First-principles data

Within r2SCAN meta-GGA, the H interstitial in zinc-blende indium(III) phosphide (charge +1, C3v symmetry, local vibrational mode: the 4th highest of 4 found about its light atoms, mostly of atoms other than the defect's H, in a phonon gap) (remark: further local modes may be missing) is found to have a fraction of the mode's kinetic energy on a P atom 1.42 Å from the defect's H atom of 0.81, a modal KE fraction (In neighbour, 2.13 Å from defect H) of 0.03 and a fraction of the mode's kinetic energy localized on the defect's H atom of 0.02.

Within r2SCAN meta-GGA, a defect pair of the H interstitial and a missing O atom in monoclinic InGaZnO4 (IGZO) in P2/m, No. 10 (Ga and Zn ordered in rows, charge +1, Cs symmetry, local vibrational mode: the 3rd highest of 3) is found to have a fraction of the mode's kinetic energy localized on the defect's H atom of 0.92.

Within r2SCAN meta-GGA, a defect pair of a missing O atom and B on the Si site in α-quartz silicon dioxide in P3_221, No. 154 (charge +1, C1 symmetry, local vibrational mode: the highest of 4, mainly a stretch of O-B) is found to have a fraction of the mode's kinetic energy localized on the defect's B atom of 0.50, a modal KE fraction (O neighbour, 1.36 Å from defect B) of 0.36, a modal KE fraction (O neighbour, 1.37 Å from defect B) of 0.03 and a vibration angle of the defect's B atom with respect to the c-axis of 49 deg.

Within r2SCAN meta-GGA, a defect pair of the H interstitial and N on the Se site in 2H-tungsten diselenide (2H polytype, at the measured lattice, charge 0, C3v symmetry, local vibrational mode: the highest of 5, mainly a stretch of N-H) is found to have a fraction of the mode's kinetic energy localized on the defect's H atom of 0.93, a fraction of the mode's kinetic energy localized on the defect's N atom of 0.07 and a vibration angle of the defect's H atom with respect to the c-axis of 0 deg.

A defect pair of Ta on the Hf site and Si on the Hf site in monoclinic hafnium dioxide (charge +1, C1 symmetry, local vibrational mode: the 2nd highest of 2, mainly a stretch of O-Si) was studied in r2SCAN meta-GGA (remark: may lie within the host's longitudinal optical band), where its modal KE fraction (O neighbour, 1.66 Å from defect Si) equals 0.59, its fraction of the mode's kinetic energy localized on the defect's Si atom equals 0.24 and its modal KE fraction (O neighbour, 1.72 Å from defect Si) equals 0.04.

A N interstitial in beta-silicon nitride in P6_3/m, No. 176 (charge -1, C1 symmetry, local vibrational mode: the highest of 2 found about its light atoms, in a phonon gap) was studied in r2SCAN meta-GGA (remark: the structure may be metastable in r2SCAN; the defect has a further local mode, which wasn't calculated), where its fraction of the mode's kinetic energy localized on the defect's N atom equals 0.29, its squared amplitude of the normalized mass-weighted eigenvector on one N atom at a distance of 1.54 Å from the defect N equals 0.25, its kinetic energy fraction of the mode localized on a Si atom near the defect equals 0.10, its kinetic energy fraction of the mode localized on a N atom near the defect equals 0.08, its fraction of the mode's kinetic energy on a Si atom 1.70 Å from the defect's N atom equals 0.06 and its vibration angle of the defect's N atom with respect to the c-axis equals 75 deg.

A defect pair of the N interstitial and the N interstitial in 4H-silicon carbide (4H polytype, charge 0, C1 symmetry, local vibrational mode: the 3rd highest of 5 found about its light atoms) was studied in r2SCAN meta-GGA, where its fraction of the mode's kinetic energy on a C atom 1.43 Å from the defect's N atom equals 0.41, its fraction of the mode's kinetic energy on the defect N atom that is closer to its nearest C equals 0.35, its fraction of the mode's kinetic energy on a C atom 1.46 Å from the defect's N atom equals 0.07, its modal KE fraction on the defect N with the larger d_min(N–C) equals 0.06, its fraction of the mode's kinetic energy on a Si atom 1.65 Å from the defect's N atom equals 0.04 and its vibration angle from the c-axis for the defect N atom that is closer to its nearest C neighbor equals 70 deg.

A defect pair of an O interstitial and the H interstitial in sapphire (aluminium oxide) (charge -1, C1 symmetry, local vibrational mode: the 5th highest of 5) was studied in r2SCAN meta-GGA (remark: may lie within the host's longitudinal optical band), where its modal KE fraction (O neighbour, 0.99 Å from defect H) equals 0.17, its fraction of the mode's kinetic energy localized on the defect's O atom equals 0.16, its squared amplitude of the normalized mass-weighted eigenvector on one O atom at a distance of 2.14 Å from the defect O equals 0.12, its kinetic energy fraction of the mode localized on an O atom near the defect equals 0.09, its fraction of the mode's kinetic energy localized on the defect's H atom equals 0.06 and its squared amplitude of the normalized mass-weighted eigenvector on one O atom at a distance of 2.23 Å from the defect O equals 0.03.

C on O's site in rutile SnO2 in P42/mnm (charge +2, C1 symmetry, local vibrational mode: the 2nd highest of 3, mainly a stretch of O-C) was studied in r2SCAN meta-GGA, where its fraction of the mode's kinetic energy localized on the defect's C atom equals 0.65, its modal KE fraction (O neighbour, 1.31 Å from defect C) equals 0.34 and its vibration angle of the defect's C atom with respect to the c-axis equals 32 deg.

Within r2SCAN meta-GGA, a Si interstitial in diamond cubic silicon in Fd-3m, No. 227 (charge -1, C2v symmetry, local vibrational mode: the only one, mainly a stretch of Si-Si) is found to have a kinetic energy fraction of the mode localized on a Si atom near the defect of 0.23, a fraction of the mode's kinetic energy on one Si atom 2.28 Å from the defect Si atom of 0.23, a fraction of the mode's kinetic energy on one Si atom 2.42 Å from the defect Si atom of 0.18, a fraction of the mode's kinetic energy localized on the defect's Si atom of 0.17 and a fraction of the mode's kinetic energy on one Si atom 2.82 Å from the defect Si atom of 0.02.

Interstitial H in HfSiO4 in I41/amd (charge +1, C1 symmetry, local vibrational mode: the 3rd highest of 4, a bend or wag of H across its bond to O, in a phonon gap) was studied in r2SCAN meta-GGA, where its fraction of the mode's kinetic energy localized on the defect's H atom equals 0.68, its modal KE fraction (O neighbour, 1.00 Å from defect H) equals 0.11, its kinetic energy fraction of the mode localized on an O atom near the defect equals 0.03 and its vibration angle of the defect's H atom with respect to the c-axis equals 29 deg.

A defect pair of the H interstitial and P at a substitutional site in diamond-cubic germanium (at the measured lattice, charge 0, C3v symmetry, local vibrational mode: the 2nd highest of 4, a bend or wag of H across its bond to Ge, 2-fold degenerate) was studied in r2SCAN meta-GGA (remark: the structure may be metastable in r2SCAN), where its fraction of the mode's kinetic energy localized on the defect's H atom equals 0.99.

Sr on Hf's site next to interstitial H in HfZrO4 in Pc (polar orthorhombic phase, Hf and Zr in alternate (001) planes, charge -1, C1 symmetry, local vibrational mode: the highest of 2, mainly a stretch of O-H) was studied in r2SCAN meta-GGA, where its fraction of the mode's kinetic energy localized on the defect's H atom equals 0.94 and its modal KE fraction (O neighbour, 0.97 Å from defect H) equals 0.06.

N on O's site next to Si on In's site in bixbyite In2O3 in Ia-3 (charge +3, C1 symmetry, local vibrational mode: the 4th highest of 6, mostly of atoms other than the defect's N and Si) was studied in r2SCAN meta-GGA, where its modal KE fraction (O neighbour, 1.74 Å from defect Si) equals 0.40, its modal KE fraction (O neighbour, 1.73 Å from defect Si) equals 0.23, its fraction of the mode's kinetic energy on an O atom 1.83 Å from the defect's Si (larger fraction of 2 such atoms) equals 0.15, its mode kinetic energy fraction on O at 1.83 Å from the defect Si atom (lower value of 2 such neighbors) equals 0.13 and its fraction of the mode's kinetic energy localized on the defect's N atom equals 0.05.

Within r2SCAN meta-GGA, a defect pair of the H interstitial and C on the O site in monoclinic zirconium oxide (charge +3, at a 3-fold site of O, C1 symmetry, local vibrational mode: the 3rd highest of 5, a bend or wag of H across its bond to C) is found to have a fraction of the mode's kinetic energy localized on the defect's H atom of 0.75, a fraction of the mode's kinetic energy localized on the defect's C atom of 0.16, a modal KE fraction (O neighbour, 1.46 Å from defect C) of 0.06 and a modal KE fraction (O neighbour, 1.44 Å from defect C) of 0.02.

Within r2SCAN meta-GGA, a defect pair of Si on the Ga site and Si on the As site in ZB gallium(III) arsenide (charge 0, C3v symmetry, local vibrational mode: the 2nd highest of 4, 2-fold degenerate) is found to have a fraction of the mode's kinetic energy on one of the two Si atoms of the defect of 0.69, a fraction of the mode's kinetic energy on the other of the two defect Si atoms of 0.12, a fraction of the mode's kinetic energy on a Ga atom 2.40 Å from the defect's Si atom (largest fraction among 3 such atoms) of 0.05, a kinetic energy fraction of the mode localized on the 2nd largest contributor of the 3 Ga neighbors at 2.40 Å from the defect Si of 0.05 and a mode KE fraction on one Ga at 2.40 Å from defect Si (3rd highest of 3 values) of 0.05.